First-principles data

vdW-DF3-opt2 predicts that trigonal Hf2SSe2Te in P3m1 has an enthalpy of formation of -1.32 eV atom⁻¹.
DFT-HSE06 predicts that rhombohedral Ga6NP4As in R3 has an enthalpy of formation of -0.41 eV atom⁻¹.